First-principles data

compound; space group; theory; magnetic moment [μB/atom]
Ag₅Cr; Cmmm; HSE06; 0.00